First-principles data

short-circuited Mo(110)/Hf0.5Zr0.5O2(001)/Mo(110) capacitor with a polar Pca2_1 film, 8 cation planes thick, ordered alloy, bcc Mo strained to fit the film, abrupt single-domain model, polarization counted from cubic fluorite, polarized from bottom to top, with one O vacancy between cation planes 2 and 3 from the bottom, on a site that is fourfold in the bulk, one per 79 Å², neutral cell
functional: LDA on r²SCAN+rVV10 geometries
remark: not checked against measurements
uncorrected vacancy formation energy referenced to O2 at 0 K: 6.40 eV